Crystal; Case; Method; Remark; Initial-state chemical shift of the O 1s binding energy from its mean in the defect-free film [eV]; Initial-state O 1s core-level binding energy shift relative to the same atom in the defect-free structure [eV]
low-density amorphous InGaZnO4 (5.53 g/cm³); "O atom (bonded to 1 In, 1 Ga and 1 Zn; 2.84 Å from the defect) at an O vacancy (charge 0; the missing O was bonded to 3 In and 1 Ga; nearest metals In at 1.5 Å, Ga at 1.8 Å, In at 2.6 Å, In at 2.7 Å and Ga at 3.2 Å)"; r²SCAN; "not checked against measurements; a learned potential made the glass; includes a lasting rearrangement of the glass; with the core hole its sign may differ"; -0.39; -0.13